Task: estimate the DFT (r2SCAN) result for the (11-1) surface of Pd16B3 (space group C2/c).
Answer: surface energy 1.71 J/m2

Q: What does DFT (r2SCAN) give for CeIrGeO (space group P4/nmm)?
A: The shear modulus is 60 GPa and the Young's modulus is 149 GPa.

Task: estimate the DFT (r2SCAN) result for the neutral v(Cu) defect in BaCuS3 (space group P21) (copper-rich environment).
Answer: defect formation energy 1.36 eV

Task: estimate the DFT (r2SCAN) result for BiSbO4 (space group Pnna).
Answer: shear modulus 56.8 GPa and Young's modulus 148 GPa

Q: What does r²SCAN+rVV10 give for the (21-30) surface of BaAg3Zn2 (space group P6/mmm)?
A: The work function is 3.13 eV.

Q: What does r²SCAN+rVV10 give for Sc4AsTe3 (space group P63/mmc)?
A: The net moment is 0.00 μB/atom.

Task: estimate the DFT (r2SCAN) result for Sc5Ga2Te2 (space group Cmce).
Answer: energy of formation -0.99 eV/atom

Task: estimate the RPBE result for the (001) surface of Sc5Cu2 (space group I4/mmm).
Answer: adsorption energy of CO by RPBE -3.05 eV

Task: estimate the DFT-PBEsol result for Zr2CSe MAX phase.
Answer: volume 16.0 Å³/atom

Task: estimate the r²SCAN+rVV10, with faces that a learned potential relaxed and DFT didn't result for BaCaAlF7 (space group P2/c).
Answer: formation energy of a 5 nm particle, from slabs that a learned potential relaxed and DFT didn't -4.113 eV per atom

Task: estimate the DFT (r2SCAN) result for Fe2VSi (space group Fm-3m).
Answer: net moment 0.00 μB/atom

Task: estimate the r²SCAN+rVV10 result for GeSiS3 (space group P21/c).
Answer: shear modulus 14 GPa and Young's modulus 34 GPa

Task: estimate the DFT (r2SCAN) result for SrZnSnSe4 (space group Fdd2).
Answer: energy of formation -1.11 eV/atom

Q: What does DFT (r2SCAN) give for the (112) surface of Ta2Ni3 (space group I4/mmm)?
A: The surface energy is 2.52 J/m2.

Task: estimate the r²SCAN+rVV10 result for the (110) surface of Ag2SnTe3 (space group Cc).
Answer: surface energy 0.41 J/m2

Task: estimate the r²SCAN+rVV10 result for CsCl2F (space group P4/mmm).
Answer: net moment 0.00 μB/atom

Q: What does r²SCAN+rVV10 give for CdAlSbS (space group Pca21)?
A: The energy of formation is -0.55 eV/atom.

Q: What does DFT (r2SCAN) give for Sb(TeO3)Cl (space group Pnma) (element: Te)?
A: The mean screening shift of Te 3d5/2 is 2.09 eV.

Q: What does DFT (r2SCAN) give for Y2ZnSe (space group Cmcm)?
A: The density is 5.61 g/cm³, the energy above competing phases is -3 meV/atom, the cohesive energy is 4.29 eV/atom and the states at Fermi level is 0.64 per eV per atom.

Q: What does DFT (r2SCAN) give for Y2Cu3 (space group Cmcm)?
A: The energy of formation is -0.23 eV/atom.

Task: estimate the hybrid DFT (HSE06) result for Ca3GaAs3 (space group Pnma).
Answer: calculated least direct gap 1.00 eV

Task: estimate the hybrid DFT (HSE06) result for MnPtAsO6 (space group P-31c).
Answer: calculated least direct gap 1.65 eV

Task: estimate the hybrid DFT (HSE06) result for Na2BaSi4 (space group Ima2).
Answer: calculated least direct gap 1.69 eV

Q: What does DFT (r2SCAN) give for the (310) surface of Fe7Ni3 (space group C2/m)?
A: The surface energy is 2.48 J/m2.